Computed values

When a hexagonal vanadium diboride(10-11) slab (film thickness 15.6 Å) is calculated with r2SCAN+D3(BJ)-ATM, the electronic density of states near the Fermi level (within about 0.2 eV) is 0.350 states/eV per atom.
We ran DFT (r2SCAN) on the neutral V(O) defect in monoclinic Bi2Sr2O2Te3 (space group C2/m) (27-atom simulation cell) and found that its maximum atomic displacement in the host lattice is 0.315 angstrom.